## [Sn(C6H4O2)(OH)4]²⁻ anion in water, octahedral, singlet, ligand bound by 2 phenolic O; ligand, in any protonation state: catecholate
B3LYP-D4/C-PCM with 12 explicit outer waters results
average of the Sn–O(Ar) bond lengths: 2.120 Å
mean Sn–OH bond distance: 2.075 Å
number of H-bonds donated by the solute to the outer waters: 3
H-bond count with outer waters (solute as acceptor): 10